{"formula": "Fe₄NiPd₃Pt₄", "sg": "P1, #1", "xc": "GGA-PBE", "mass density [g/cc]": 13.45, "mean nearest-neighbour distance [Å]": 2.610, "a [Å]": 5.433, "unit cell dimension b [Å]": 5.437, "lattice parameter c [Å]": 7.101, "average distance between Ni and its 12 nearest neighbours [Å]": 2.708}
{"formula": "Bi₂GeSb₂SnTe₈", "sg": "C2/m, #12", "xc": "rev-vdW-DF2", "mass density [g/cc]": 6.828, "mean nearest-neighbour distance [Å]": 3.038, "a [Å]": 27.68, "unit cell dimension b [Å]": 4.363, "lattice parameter c [Å]": 7.579, "conventional unit cell angle β [degrees]": 95.39}
{"formula": "Al₅As₅GaP", "sg": "Cm, #8", "xc": "GGA-PBE", "mass density [g/cc]": 4.589, "mean nearest-neighbour distance [Å]": 2.599, "a [Å]": 13.64, "unit cell dimension b [Å]": 3.740, "lattice parameter c [Å]": 8.925, "conventional unit cell angle β [degrees]": 104.0}
{"formula": "O₈Si₂TaY", "sg": "I4̄, #82", "xc": "GGA-PBEsol", "mass density [g/cc]": 6.354, "mean nearest-neighbour distance [Å]": 1.741, "a [Å]": 4.737, "lattice parameter c [Å]": 10.58, "average distance between Si and its 4 nearest neighbours [Å]": 1.661}
{"formula": "ScInGaAlS6", "sg": "Cm", "xc": "GGA-PBEsol", "mass density [g/cc]": 3.506, "mean nearest-neighbour distance [Å]": 2.370, "a [Å]": 13.07, "unit cell dimension b [Å]": 3.621, "lattice parameter c [Å]": 9.825, "conventional unit cell angle β [degrees]": 113.9}
{"formula": "Cd₃MgS₅Se₃Zn₄", "sg": "Cm, #8", "xc": "GGA-PBE", "mass density [g/cc]": 4.424, "mean nearest-neighbour distance [Å]": 2.439, "a [Å]": 27.60, "unit cell dimension b [Å]": 4.054, "lattice parameter c [Å]": 7.071, "conventional unit cell angle β [degrees]": 104.5}
{"formula": "geikielite (MgO₃Ti)", "experiment": "density = 3.91 g/cm³ (single crystal, synthetic crystals, specific gravity), a = 5.052, c = 13.893 Å (ilmenite, 298 K)", "xc": "GGA-PBE", "mass density [g/cc]": 3.803, "mean nearest-neighbour distance [Å]": 1.911, "a [Å]": 5.092, "lattice parameter c [Å]": 14.02, "average distance between Mg and its 6 nearest neighbours [Å]": 2.121}
{"formula": "Cd₁₂S₉Se₂Te", "sg": "P31m, #157", "xc": "r2SCAN meta-GGA", "mass density [g/cc]": 4.974, "mean nearest-neighbour distance [Å]": 2.568, "a [Å]": 7.328, "lattice parameter c [Å]": 13.81, "average distance between Se and its 4 nearest neighbours [Å]": 2.631, "average distance between Te and its 4 nearest neighbours [Å]": 2.777}
{"formula": "CoIr₂Si₆", "sg": "Immm, #71", "xc": "r2SCAN meta-GGA", "mass density [g/cc]": 7.925, "mean nearest-neighbour distance [Å]": 2.336, "a [Å]": 3.856, "unit cell dimension b [Å]": 5.755, "lattice parameter c [Å]": 11.55, "average distance between Ir and its 8 nearest neighbours [Å]": 2.457}
{"formula": "Al₅CuO₈", "sg": "Pmna, #53", "xc": "GGA-PBEsol", "mass density [g/cc]": 4.185, "mean nearest-neighbour distance [Å]": 1.844, "a [Å]": 5.700, "unit cell dimension b [Å]": 5.677, "lattice parameter c [Å]": 8.006, "average distance between Cu and its 6 nearest neighbours [Å]": 2.143}
{"formula": "Al₂AsIn₂PSb₂", "sg": "Pm, #6", "xc": "GGA-PBE", "mass density [g/cc]": 4.552, "mean nearest-neighbour distance [Å]": 2.583, "a [Å]": 7.508, "unit cell dimension b [Å]": 4.326, "lattice parameter c [Å]": 7.543, "conventional unit cell angle β [degrees]": 109.5}
{"formula": "AlIn₃P₄", "sg": "P4̄3m, #215", "xc": "GGA-PBE", "mass density [g/cc]": 4.148, "mean nearest-neighbour distance [Å]": 2.468, "a [Å]": 5.831, "average distance between In and its 4 nearest neighbours [Å]": 2.566, "average distance between Al and its 4 nearest neighbours [Å]": 2.410}
{"formula": "Pb₄SeTe₃", "sg": "Pm3̄m, #221", "xc": "GGA-PBEsol", "mass density [g/cc]": 8.313, "mean nearest-neighbour distance [Å]": 3.182, "a [Å]": 6.364, "average distance between Se and its 6 nearest neighbours [Å]": 3.182, "average distance between Te and its 6 nearest neighbours [Å]": 3.182}
{"formula": "LaRu₆Si₄Y", "sg": "P6/mmm, #191", "xc": "GGA-PBEsol", "mass density [g/cc]": 8.163, "mean nearest-neighbour distance [Å]": 2.538, "a [Å]": 5.559, "lattice parameter c [Å]": 7.194, "average distance between Y and its 20 nearest neighbours [Å]": 3.304, "average distance between La and its 20 nearest neighbours [Å]": 3.314}
{"formula": "BaHfO₆SrTi", "sg": "Pmmm, #47", "xc": "GGA-PBE", "mass density [g/cc]": 6.689, "mean nearest-neighbour distance [Å]": 2.182, "a [Å]": 4.098, "unit cell dimension b [Å]": 5.757, "lattice parameter c [Å]": 5.759, "average distance between Ti and its 5 nearest neighbours [Å]": 1.997}
{"formula": "SnPb3Se2Te2", "sg": "I4/mmm", "xc": "DFT-LDA", "mass density [g/cc]": 8.155, "mean nearest-neighbour distance [Å]": 3.064, "a [Å]": 6.169, "lattice parameter c [Å]": 12.34, "average distance between Pb and its 6 nearest neighbours [Å]": 3.091, "average distance between Sn and its 6 nearest neighbours [Å]": 3.066}